Calculated properties

## WC-type HfS
r2SCAN results
ρ_calc: 10.22 g cm⁻³
energy above the convex hull of competing phases: -152 meV/atom
D(EF): 0.06 per eV per atom

## monoclinic VF4 [P21/c, no. 14]
r2SCAN+U+rVV10 results
ρ_calc: 3.49 g cm⁻³
energy above the convex hull of competing phases: -37 meV/atom
lab value: density 3.15 g/cm³ (293 K, pyknometry)

## orthorhombic ScW2N4 [Pnnm, no. 58]
r2SCAN results
ρ_calc: 9.80 g cm⁻³
energy above the convex hull of competing phases: -22 meV/atom
cohesion energy: 6.63 eV/atom
D(EF): 0.32 per eV per atom

## Sr2CaTi3Pd6Sb6 [Fdd2]
r2SCAN results
ρ_calc: 7.07 g cm⁻³
energy above the convex hull of competing phases: 43 meV/atom
cohesion energy: 4.10 eV/atom